DFT results

Task: estimate the PET-OMAD-S (machine-learned potential) result for SnMg₄Ge (P4/mmm, #123).
Answer: VRH shear modulus G 28.24 GPa, Young's modulus (Voigt–Reuss–Hill average) 69.99 GPa, ω_max(Γ) of the simulation cell 293.6 cm⁻¹, formation energy referenced to the Fm3̄m phases of Mg₂Ge and Mg₂Sn 14.28 meV/atom, ν (Hill average) 0.239 and isotropic aggregate V_P 4.920 km/s